Computed values

According to r2SCAN+rVV10, CoCp2 adsorbed on chlorinated rutile TiO2(110), with 2.6 terminal Cl and 2.6 bridging Cl per nm² (0.87 intact molecules per nm²) (remark: a self-trapped state could be lower; the gap nearly closes, so it's sensitive to the cell and method) has a smallest interatomic distance between non-bonded adsorbate H and surface Ti atoms of 2.65 Å, a largest Δr(Co–C) upon adsorption of -0.098 Å and a largest Δd(C-C) on adsorption of 0.023 Å.